We ran ωB97M-V//r2SCAN+rVV10 on the reaction O-[C3H9Si]* + Ta(NMe2)5 → O-Ta(NMe2)4* + [C3H9Si]NMe2 (Ta(NMe2)5 = pentakis(dimethylamido)tantalum) at a full inhibitor layer of (dimethylamino)trimethylsilane (bound by SiMe3(NMe2) + H* → SiC3H9* + C2H7N; 2.8 per nm²) on OH-terminated amorphous SiO<sub>2</sub> (4.1 OH nm⁻²) (1.45 nm² cell) (remark: not checked against measurements; from a constrained structure, not a true saddle; one patch of a glass that a learned potential made; the slab has a lower form) and found that its transition-state energy (relative to the separated reactants) is 2.65 eV and its activation barrier (from the adsorbed state) is 3.41 eV.